Simulation summary

When chlorine in an interstitial position (Clᵢ) in ruthenium [P6₃/mmc] (energetically preferred site, Cl with 6 neighboring Ru) is calculated with DFT-r2SCAN (remark: rough, from a coarse k-mesh), the defect relaxation volume is 19.3 Å3.

When C on N's site next to a vacancy of Al in wurtzite AlN [P63mc] (in its lowest form at each charge) is calculated with DFT-r2SCAN (remark: not checked against measurements), the ΔV_rel (q = -2, EF = EV) is 6.1 Å3, the charge-state -2 relaxation volume, Fermi level pinned to the conduction band edge is -7.4 Å3, the strain derivative of the defect formation energy, dE_f/dε, for biaxial tension in the (001) plane, q = -2, EF at the VBM is -493 meV/% and the dE^f/dε under [100] uniaxial tension, charge state -2, EF = EV is -176 meV/%.